Formula  Symmetry  Case  Theory  Remark  Equilibrium activation energy of diffusion by Ta vacancies, from its most stable site (Ta-rich) [eV]  Equilibrium activation energy of diffusion by Ta vacancies, from its most stable site (N-rich) [eV]
tantalum(III) nitride  P-62m  dissolved Mg, element-rich limits at μi = μi(pure element) or where a vacancy formation energy reaches zero, other compounds neglected  optB86b-vdW on r2SCAN geometries  the same calculation in r2SCAN missed its lab check; may not be converged with the cell's size; this route is in doubt  7.17  4.48